Calculated properties

formula	case	functional	distance from Co to O (the 7th nearest O) [Å]	stretching force constant between Co and O (the 7th nearest O) [eV/Å²]
m-hafnium(IV) oxide	Co_{Hf} defect, charge -2, 3 unpaired electrons	r2SCAN meta-GGA	2.40	-1.2